the Ruddlesden-Popper phase Sr$_2$ZrO$_4$ (at zero stress) was studied in DFT (PBEsol) (remark: not checked against measurements), where its energy relative to 1 perovskite SrZrO3 + 1 rock-salt SrO equals 83.4 meV per formula unit.